Computed values

Calculations on W2TeO9 [Cmmm] with r2SCAN (remark: doubtful: it includes the strain energy of another functional's geometry) yield a heat of formation of -1.83 eV/atom.

With PBE+D3(BJ), we obtain for ordered Sn0.75Ge0.25S0.5Se1.5 [P-3m1] ((0001)-plane biaxial strain: -0.8%) a volume per atom of 23.8 Å³/atom.

With HSE06@PBE, we obtain for ordered LiTa0.5Nb0.5O3 [R-3] ((10-10)-plane biaxial strain: +2%) a calculated smallest valence-to-conduction band gap at the same k-point of 4.735 eV.

With PBEsol, we obtain for ordered CdS0.5Te0.5 [P3m1] (P3m1-type order, 12% pairs of dissimilar atoms) an energy relative to the P3m1 ordering with 25% unlike pairs of -1.368 meV atom⁻¹.